Computed values

Calculations on CHNH2* → CHNH* + H* on N/Ti-terminated TiN(100) with rev-vdW-DF2 (remark: this method missed its lab check; the barrier may be too low, as DFT didn't follow the whole path) yield an E_TS − E_IS, with the adsorbed reactant as initial state of 1.05 eV.